Calculated properties

When a two-dimensional structure of alpha-PtO2 (#164) (1-layer-thick film) is calculated with GLLB-SC (remark: doubtful), the directional harmonic mean hole mass ⟨1/m_h*⟩⁻¹ is 2.353 mₑ. When tetragonal ZrHfSr2O6 (#127) is calculated with PBEsol (remark: doubtful), the directional harmonic mean hole mass ⟨1/m_h*⟩⁻¹ is 2.622 mₑ. When a two-dimensional structure of ordered ZrS1.5Se0.5 is calculated with r2SCAN, the directional harmonic mean hole mass ⟨1/m_h*⟩⁻¹ is 0.237 mₑ. We ran PBEsol on triclinic ordered Mo0.5W0.5O3 (#2) (remark: doubtful) and found that its directional harmonic mean hole mass ⟨1/m_h*⟩⁻¹ is 2.841 mₑ. We ran PBE+rVV10L+U on Zn6Se3Te2S (P1) and found that its directional harmonic mean hole mass ⟨1/m_h*⟩⁻¹ is 0.264 mₑ. We ran PBEsol on GeSb2S2Te2 (R3m) and found that its directional harmonic mean hole mass ⟨1/m_h*⟩⁻¹ is 0.339 mₑ. When monoclinic SnGeS2Se2 (#6) is calculated with r2SCAN+rVV10 (remark: doubtful), the directional harmonic mean hole mass ⟨1/m_h*⟩⁻¹ is 0.565 mₑ. When Be2AlGa3O8 (Pm) is calculated with PBE (remark: doubtful), the directional harmonic mean hole mass ⟨1/m_h*⟩⁻¹ is 2.906 mₑ. We ran PBEsol on monoclinic Hf2Si3GeN8 (#8) and found that its directional harmonic mean hole mass ⟨1/m_h*⟩⁻¹ is 0.969 mₑ and its excess enthalpy over a mechanical mixture of R3m HfGe2N4 and R3m HfSi2N4 is 14.78 meV atom⁻¹. We ran LDA on Pb2HfZrS6 (Pmc21) and found that its directional harmonic mean hole mass ⟨1/m_h*⟩⁻¹ is 0.572 mₑ and its excess enthalpy over a mechanical mixture of Pnma PbZrS3 and Pnma PbHfS3 is 0.147 meV atom⁻¹. When a two-dimensional structure of monoclinic SnZrS4 (#10) (1-layer-thick film) is calculated with PBE+D3(BJ) (remark: doubtful: the gap is so narrow that the bands may be inverted), the directional harmonic mean hole mass ⟨1/m_h*⟩⁻¹ is 0.333 mₑ. When a two-dimensional structure of rhombohedral MgGeBr6 (#146) (2 ML) is calculated with r2SCAN (remark: doubtful), the directional harmonic mean hole mass ⟨1/m_h*⟩⁻¹ is 0.996 mₑ. We ran LAK on a two-dimensional structure of trigonal Sn3ZrSe8 (#164) (2 ML) and found that its directional harmonic mean hole mass ⟨1/m_h*⟩⁻¹ is 0.514 mₑ. When a two-dimensional structure of trigonal CuI (#156) (1-layer-thick film) is calculated with PBE+D3(BJ), the directional harmonic mean hole mass ⟨1/m_h*⟩⁻¹ is 0.540 mₑ. We ran PBE on tetragonal ordered Mg0.5Zn0.5F2 (#113) (remark: doubtful) and found that its directional harmonic mean hole mass ⟨1/m_h*⟩⁻¹ is 5.002 mₑ. When rhombohedral ZnSnSe2 (#160) is calculated with PBE+D3(BJ), the directional harmonic mean hole mass ⟨1/m_h*⟩⁻¹ is 0.270 mₑ. We ran PBEsol on MgZn3Ge4O12 (C2) (remark: doubtful) and found that its directional harmonic mean hole mass ⟨1/m_h*⟩⁻¹ is 2.001 mₑ. When Ca2F3Cl (R3m) is calculated with PBE (remark: doubtful), the directional harmonic mean hole mass ⟨1/m_h*⟩⁻¹ is 2.020 mₑ. When monoclinic SnSiGe2O8 (#3) is calculated with PBEsol (remark: doubtful), the directional harmonic mean hole mass ⟨1/m_h*⟩⁻¹ is 1.951 mₑ. When monoclinic Al5As2PSb2 (#5) is calculated with WC, the directional harmonic mean hole mass ⟨1/m_h*⟩⁻¹ is 0.242 mₑ. When orthorhombic AlSc4In2N7 (#44) is calculated with revPBE, the directional harmonic mean hole mass ⟨1/m_h*⟩⁻¹ is 0.445 mₑ. When monoclinic SnGe2Si9 (#8) is calculated with PBEsol, the directional harmonic mean hole mass ⟨1/m_h*⟩⁻¹ is 0.174 mₑ, the modulus of rigidity (Hill average) is 55.01 GPa, the VRH-averaged elastic modulus E is 135.2 GPa, the Γ-point frequency of the computational cell's topmost phonon branch is 477.3 cm^-1, the excess enthalpy over a mechanical mixture of R3m GeSi3 and R3m SnSi3 is -0.192 meV atom⁻¹ and the isotropic Poisson ratio (VRH) is 0.229. We ran PBEsol on rhombohedral Ag3LiH4F8 (#166) (remark: doubtful) and found that its directional harmonic mean hole mass ⟨1/m_h*⟩⁻¹ is 7.369 mₑ. When a two-dimensional structure of Mo2W2SeS3Te4 is calculated with PBEsol, the directional harmonic mean hole mass ⟨1/m_h*⟩⁻¹ is 7.270 mₑ. We ran LDA on monoclinic Ga4Al2P2As3Sb (#8) and found that its directional harmonic mean hole mass ⟨1/m_h*⟩⁻¹ is 0.168 mₑ. We ran rVV10 on a two-dimensional structure of rhombohedral ScSbSeTe2 (#160) (1-layer-thick film) and found that its directional harmonic mean hole mass ⟨1/m_h*⟩⁻¹ is 0.204 mₑ. When Mg2Cd2HgS5 (R3m) is calculated with PBEsol, the directional harmonic mean hole mass ⟨1/m_h*⟩⁻¹ is 0.340 mₑ, the modulus of rigidity (Hill average) is 17.17 GPa, the VRH-averaged elastic modulus E is 47.02 GPa, the C11 is 89.05 GPa and the C12 is 48.65 GPa. We ran mBJ on monoclinic SnZrHfGeO8 (#6) and found that its directional harmonic mean hole mass ⟨1/m_h*⟩⁻¹ is 2.086 mₑ. When a sheet of monoclinic InSe (C2/m) (1 layer) is calculated with r2SCAN+D3(BJ), the directional harmonic mean hole mass ⟨1/m_h*⟩⁻¹ is 0.630 mₑ. We ran r2SCAN on monoclinic Cd6Te3SSe2 (#8) and found that its directional harmonic mean hole mass ⟨1/m_h*⟩⁻¹ is 0.266 mₑ and its excess enthalpy over a mechanical mixture of Cm Cd3S2Se and Cm Cd3Te2Se is 6.865 meV atom⁻¹. We ran revTPSS on monoclinic InAl2ScN4 (#8) (remark: doubtful) and found that its directional harmonic mean hole mass ⟨1/m_h*⟩⁻¹ is 0.670 mₑ. We ran r2SCAN+D3(BJ) on a two-dimensional structure of orthorhombic Sb2Se3 (2 ML) and found that its directional harmonic mean hole mass ⟨1/m_h*⟩⁻¹ is 0.795 mₑ.